First-principles data

According to r2SCAN+U fit to orders, mean field, LiFe₂F₆ in P2 (transition: Curie) has a mean-field Curie temperature from energy mapping of 150 K.
According to r2SCAN, Li₂HfV₂O₅ in C2/m has a magnetic moment of 0.0 Bohr magnetons per atom.
As measured, AuBr (phase not stated) has a density of 7.9 g/cm³. According to r2SCAN+D4, AuBr in Cmcm has a calculated density of 7.87 g/cm^3 and a ΔE vs. competing phases of 62 meV/atom.
According to r2SCAN, Tm₂SeS₂ in P1 has a formation energy per atom of -2.3 eV/atom.